At the DFT-HSE06 level, a V_O–N complex near the Si(001)/Al$_{2}$O$_{3}$ interface (located 0.2 Å into the amorphous Al$_{2}$O$_{3}$ film from interface 1, the upper (001) silicon surface) (remark: one site in one model; this method missed its lab check) shows an ε(0/-1) − E$_{VBM}$, Si of 0.16 eV.